Calculated properties

PBEsol gives CsAlC₂O₆ in P1̄ (remark: doubtful: it relaxed to a cell whose proportions differ from the given one's by over 8%) a calculated band gap of 4.60 eV. r2SCAN gives Ti₃Sn₅O₁₆ in C2 a volume of 11.3 Å³ per atom. OFR2 gives a neutral Ti vacancy (site 4 of 4) in Ti9ZnIn2 in P4/mmm (24-atom cell) a density of states within about 0.4 eV of the Fermi level of 1.328 states/eV per atom. LDA predicts that Zr₆SiSb₂ in P31m has a density of states within about 0.4 eV of the Fermi level of 0.651 states/eV per atom. r2SCAN gives Y₂SiSe in P4/mmm a density of states within about 0.4 eV of the Fermi level of 0.211 states/eV per atom. HSE06 predicts that a F-on-O substitution (F_O) (site 4 of 4) in BaRuO₄ in P2₁/c (substituted fraction x = 1/16) has a lattice constant a of 7.332 Å, a lattice constant b of 7.817 Å, a lattice constant c of 9.118 Å, a mean distance from the doped site to its nearest neighbour of 1.972 Å and a change in volume per atom of 0.161 %. PET-OMat-S (machine-learned potential) gives InGa₂Y₂ScN₆ in Amm2 a highest zone-centre vibration of the computed cell of 706.3 cm⁻¹. r2SCAN gives VAu₃ in I4/mmm a lattice constant a of 4.125 Å and a lattice constant c of 7.937 Å. OFR2 gives Ta8HfVB12 in C2/m a density of states within about 0.4 eV of the Fermi level of 0.260 states/eV per atom. PBEsol predicts that the (001) surface of MnFe2 in Fmmm (11.9 Å film) has a surface energy of 2.93 J/m². EAM (force field) predicts that Co₂Pd₂Ni₃ (010) in Imm2 (film 8.8 angstroms in thickness) has a surface energy of 1.81 J/m². HISS gives the (100) surface of YHOSe in P21/m (15.4 Å film) a calculated band gap of 3.54 eV.